Computed values

- HfTaCd intermetallic [P4/nmm], on the lattice of HfTaAg: vdW-DF3-opt1 density of states within about 0.2 eV of the Fermi level 0.699 states/eV per atom
- Sc3RuGaAl2Ge2 [Amm2]: r2SCAN formation energy -0.8 eV per atom
- CaAuLi intermetallic [Imm2]: BEEF-vdW density of states within about 0.2 eV of the Fermi level 0.474 states/eV per atom
- Y2Ag2Ga [Cmmm]: MACE-MPA-0 (machine-learned potential) shear modulus (Hill average) 18.96 GPa, Young's modulus (Hill average) 51.63 GPa, Poisson's ratio (Hill average) 0.361, longitudinal speed of sound in a polycrystal 3.596 km/s, transverse speed of sound in a polycrystal 1.675 km/s, elastic Debye temperature 198.1 K
- Mg3Ca intermetallic [I4/mmm]: HSE06 density of states within about 0.2 eV of the Fermi level 0.516 states/eV per atom
- Pb2Cd2S3Te [Cm], +1.6% uniaxial strain along [010]: PBEsol volume 25 Å³ per atom
- ordered Ta0.5Nb0.5Mn [P4/mmm]: r2SCAN+rVV10 formation energy -0.1 eV per atom
- K2PdCl3Br [Amm2]: r2SCAN volume 30 Å³ per atom